compound, functional, remark, result
Ca2SiO4(100) covered by GaSb(110), r2SCAN+rVV10 with HSE06 band edges, -, hole barrier from GaSb into Ca2SiO4 2.51 eV; electron barrier from Ca2SiO4 into GaSb -2.80 eV
AgAlSe2(101) covered by HgCdTe2(112) [zincblende (110)], r2SCAN+rVV10 with HSE06 band edges, -, hole barrier from HgCdTe2 into AgAlSe2 0.85 eV; electron barrier from AgAlSe2 into HgCdTe2 -1.03 eV
CaAgP(0001) covered by PtS2(0001), r2SCAN+rVV10 with HSE06 band edges, -, hole barrier from PtS2 into CaAgP -1.11 eV; electron barrier from CaAgP into PtS2 -0.05 eV
Cu2MgSiS4(010) covered by PbS(111), r2SCAN+rVV10 with HSE06 band edges, -, hole barrier from PbS into Cu2MgSiS4 1.75 eV
Cu2CdGeTe4(001) covered by KCl(100), r2SCAN+rVV10 with HSE06 band edges, -, hole barrier from KCl into Cu2CdGeTe4 -3.29 eV; electron barrier from Cu2CdGeTe4 into KCl 2.78 eV
CdSnP2(101) covered by CdSiAs2(101), HSE06 hybrid DFT, not checked against measurements, hole barrier from CdSiAs2 into CdSnP2 0.20 eV; electron barrier from CdSnP2 into CdSiAs2 0.46 eV
CdTe(110) covered by InS(010), r2SCAN+rVV10 with HSE06 band edges, -, hole barrier from InS into CdTe -0.37 eV; electron barrier from CdTe into InS 0.22 eV
CuInO2(11-20) covered by BeTe(110), r2SCAN+rVV10 with HSE06 band edges, -, hole barrier from BeTe into CuInO2 0.71 eV; electron barrier from CuInO2 into BeTe 1.41 eV
"I-42d AgGaTe2(103) on I-42d AgInSe2(103), fit 3", r2SCAN+rVV10 with HSE06 band edges, not checked against measurements, hole barrier from AgGaTe2 into AgInSe2 0.52 eV; electron barrier from AgInSe2 into AgGaTe2 0.70 eV
Pnnm PtO2(010) on R-3 CaPdF6(12-32), r2SCAN+rVV10 with HSE06 band edges, -, hole barrier from PtO2 into CaPdF6 2.12 eV; electron barrier from CaPdF6 into PtO2 -0.20 eV
BaAgP(10-10) covered by B2O3(01-11), r2SCAN+rVV10 with HSE06 band edges, -, hole barrier from B2O3 into BaAgP -6.27 eV; electron barrier from BaAgP into B2O3 1.51 eV
Pb2OClF(010) covered by SnO(001), r2SCAN+rVV10 with HSE06 band edges, -, hole barrier from SnO into Pb2OClF 2.76 eV; electron barrier from Pb2OClF into SnO -0.33 eV
R-3m Bi2Se3(0001) on I4/mmm RbAgO(110), r2SCAN+rVV10 with HSE06 band edges, -, hole barrier from Bi2Se3 into RbAgO -0.13 eV
Ba2HfS4(001) covered by Zr3GeO8(001), r2SCAN+rVV10 with HSE06 band edges, -, hole barrier from Zr3GeO8 into Ba2HfS4 -2.31 eV; electron barrier from Ba2HfS4 into Zr3GeO8 1.78 eV
MgNb2O6(100) covered by MgAl2O4(111), r2SCAN+rVV10 with HSE06 band edges, -, hole barrier from MgAl2O4 into MgNb2O6 1.67 eV; electron barrier from MgNb2O6 into MgAl2O4 3.76 eV
"Ga2AsP(112) [zincblende (110)] covered by BeTe(110), lattice match 2", r2SCAN+rVV10 with dielectric-dependent hybrid r2SCAN band edges, not checked against measurements, hole barrier from BeTe into Ga2AsP -0.13 eV; electron barrier from Ga2AsP into BeTe 0.75 eV
CuInSe2(110) covered by GaAs(110), r2SCAN+rVV10 with HSE06 band edges, -, hole barrier from GaAs into CuInSe2 0.24 eV
La2Hf2O7(110) covered by LaAsTe(101), r2SCAN+rVV10 with HSE06 band edges, -, hole barrier from LaAsTe into La2Hf2O7 3.72 eV; electron barrier from La2Hf2O7 into LaAsTe -1.73 eV
Sb2Se3(100) covered by Sr2SnS4(010), r2SCAN+rVV10 with HSE06 band edges, -, hole barrier from Sr2SnS4 into Sb2Se3 -0.22 eV; electron barrier from Sb2Se3 into Sr2SnS4 2.03 eV
CuAlS2(110) covered by BeSe(110), r2SCAN+rVV10, -, hole barrier from BeSe into CuAlS2 -0.59 eV
4H SiC(10-10) covered by hexagonal GaN(10-10), r2SCAN+rVV10 with HSE06 band edges, -, hole barrier from GaN into SiC -0.65 eV; electron barrier from SiC into GaN -0.59 eV
F-43m GaP(110) on P42/m PdS(110), r2SCAN+rVV10 with HSE06 band edges, -, hole barrier from GaP into PdS 0.46 eV; electron barrier from PdS into GaP 1.79 eV
Pnnm RuSb2(101) on I4/mmm CaO2(001), r2SCAN+rVV10 with HSE06 band edges, -, hole barrier from RuSb2 into CaO2 1.70 eV; electron barrier from CaO2 into RuSb2 -2.88 eV
MgB7(001) covered by B6P(01-12), r2SCAN+rVV10 with HSE06 band edges, -, hole barrier from B6P into MgB7 -1.04 eV; electron barrier from MgB7 into B6P 0.01 eV